Computed values

Calculations on Si2N2O in Cmc21 with GGA-PBEsol yield a conduction-band effective mass of 0.46 m₀.
Calculations on KLaZr$_2$O$_6$ in I$\bar{4}$2m, no. 121 (+1.2% biaxial strain parallel to (001)) with GGA-PBEsol yield a conduction-band effective mass of 1.57 m₀.